Q: What does DD-PBE0 on HSE06 geometries give for As on Si's site next to Mg on Si's site in 4H-SiC [P63mc] (4H polytype, charge 0, spin 1/2, on the quasi-cubic site of Si and the quasi-cubic site of Si, about C1 symmetry, nucleus: Si with 4 C at 1.85 to 1.89 Å, 1.85 Å from the atom with the most spin, the lower in isotropic coupling's size of 2 such)?
A: The Voronoi atomic spin population ρ is 0.004 electrons.

Task: estimate the r2SCAN on HSE06 geometries result for Al on Y's site next to N on O's site in cubic Y2O3 [Ia-3] (charge +2, spin 1/2, on the Y site with 6 O at a mean 2.28 Å, about C1 symmetry, nucleus: Al with 3 O at 1.78 to 1.81 Å and 1 N at 1.92 Å, part of the defect, 1.92 Å from the atom with the most spin).
Answer: Voronoi atomic spin population ρ -0.002 electrons

Task: estimate the PBEsol on HSE06 geometries result for S replacing O complexed with a vacancy on the Si sublattice in α-quartz silicon(IV) oxide [P3221] (charge +1, spin 1/2, about C1 symmetry, nucleus: Si with 4 O at 1.58 to 1.82 Å, part of the defect, 5.61 Å from the atom with the most spin) (remark: this charge is never the stable one).
Answer: Voronoi atomic spin population ρ 0.000 electrons

Q: What does r2SCAN on HSE06 geometries give for Ti replacing Al complexed with Zr replacing Al in wurtzite aluminium nitride (charge -1, spin 1/2, about Cs symmetry, nucleus: Zr with 5 N at 2.09 to 2.59 Å, part of the defect and with the most spin) (remark: the ground state is unsure)?
A: The Voronoi atomic spin population ρ is 0.347 electrons.

Task: estimate the r2SCAN on HSE06 geometries result for C replacing O complexed with Ca replacing Hf in m-hafnium(IV) oxide (charge -1, spin 1/2, on the O site with 3 Hf at a mean 2.08 Å, about C1 symmetry, nucleus: O with 3 Hf at 2.04 to 2.14 Å, 2.72 Å from the atom with the most spin).
Answer: Voronoi atomic spin population ρ 0.033 electrons

Q: What does r2SCAN on HSE06 geometries give for La replacing Hf in zircon-type hafnium(IV) silicate (charge 0, spin 1/2, about C1 symmetry, nucleus: La with 8 O at 2.30 to 2.48 Å, part of the defect, 4.85 Å from the atom with the most spin) (remark: the defect's images may have set the spin's place)?
A: The Voronoi atomic spin population ρ is 0.006 electrons.

Task: estimate the HSE result for La replacing Hf complexed with Ta replacing Hf in ordered Hf0.5Zr0.5O2 [Pc] (polar orthorhombic phase, Hf and Zr in alternate (001) planes, charge +1, spin 1/2, about C1 symmetry, nucleus: Hf with 7 O at 2.03 to 2.26 Å, 2.1 Å from the atom with the most spin) (remark: a lower, rearranged state exists).
Answer: Voronoi atomic spin population ρ -0.013 electrons, s-orbital spin population in the atom's PAW sphere -0.001 electrons and d-orbital spin population in the atom's PAW sphere -0.012 electrons

Task: estimate the DD-PBE0 on HSE06 geometries result for Al replacing Zr complexed with Ta replacing Zr in monoclinic zirconium(IV) oxide (charge -1, spin 1/2, about C1 symmetry, nucleus: Zr with 7 O at 2.06 to 2.34 Å, 3.24 Å from the atom with the most spin).
Answer: Voronoi atomic spin population ρ 0.074 electrons

Q: What does DD-PBE0 on HSE06 geometries give for Al replacing Si complexed with Ti replacing Si in β-trisilicon tetranitride (charge 0, spin 1/2, about C1 symmetry, nucleus: Ti with 4 N at 1.83 to 1.89 Å, part of the defect, 4.48 Å from the atom with the most spin)?
A: The Voronoi atomic spin population ρ is -0.001 electrons.

Q: What does r2SCAN on HSE06 geometries give for C on O's site next to Y on Al's site in α-Al2O3 [R-3c] (charge -1, spin 1/2, about C1 symmetry, nucleus: C with 3 Al at 1.89 to 1.96 Å and 1 Y at 2.20 Å, part of the defect and with the most spin)?
A: The Voronoi atomic spin population ρ is 0.758 electrons.

Q: What does r2SCAN on HSE06 geometries give for Ga replacing Ge in tetragonal germanium(IV) oxide (charge 0, spin 1/2, about Cs symmetry, nucleus: Ge with 6 O at 1.83 to 2.00 Å, 2.0 Å from the atom with the most spin)?
A: The Voronoi atomic spin population ρ is -0.007 electrons.

Q: What does PBEsol on HSE06 geometries give for interstitial W in zinc-blende GaAs [F-43m] (charge +1, spin 1/2, about C3v symmetry, nucleus: Ga with 4 As at 2.44 to 2.48 Å, 4.68 Å from the atom with the most spin, mean of 6 alike)?
A: The Voronoi atomic spin population ρ is 0.001 electrons.